Crystal & Space group & Theory & Highest polar longitudinal frequency [cm-1] \\
\hline
Lu2 O4 Zn1 & C2/m & DFT-r2SCAN & 753 \\
Ge1 Rh1 Ta1 & F-43m & DFT-r2SCAN & 281 \\
La1 Mn2 O12 Sr3 W2 & P1 & r2SCAN+U and HSE06 & 797 \\
ferric sulphate & R-3 & r2SCAN+U and HSE06 & 1276 \\
Cl9 Rb3 W2 & P6_3/mmc & r2SCAN+U+rVV10 and HSE06 & 329 \\
Ca1 Fe1 La1 O6 Ti1 & Pc & r2SCAN+U and HSE06 & 747 \\
Li1 O4 P1 Rb2 & Cmc2_1 & DFT-r2SCAN & 1091 \\
Ca4HoO(BO3)3 & Cm & DFT-r2SCAN & 1367 \\
antimony(III) phosphate & P2_1/m & r2SCAN and r2SCAN+rVV10 & 1195 \\
praseodymium scandium oxide & Pnma & DFT-r2SCAN & 657 \\
Lu7 O12 Y1 & I2_12_12_1 & DFT-r2SCAN & 618 \\
Ag3 F7 Mg2 & I4/mmm & DFT-r2SCAN & 600 \\
BaSeO3 & P21/m & DFT-r2SCAN & 814 \\
Ba2 F6 Ni1 & I4/mmm & r2SCAN+U and HSE06 & 521 \\
N2 O3 Zr3 & Cmc2_1 & DFT-r2SCAN & 863 \\
cobalt ultraphosphate & P2_1/c & r2SCAN+U and HSE06 & 1415 \\
sidorenkite (sodium manganese carbonophosphate) & - & r2SCAN+U and HSE06 & 1581 \\
SrRuO3 & P21/m & r2SCAN and HSE06 & 842 \\
C3A & I4/mmm & DFT-r2SCAN & 825 \\
Hg1 K4 P2 & R-3m & r2SCAN and r2SCAN+rVV10 & 365 \\
Cu3 Rb1 S2 & C2/m & DFT-r2SCAN & 315 \\
kurgantaite SrCaB5O9Cl·H2O & - & DFT-r2SCAN & 3503 \\
LuCOB & Cm & DFT-r2SCAN & 1370 \\
ordered CdTe0.75S0.25 & Pmm2 & r2SCAN and r2SCAN+rVV10 & 274 \\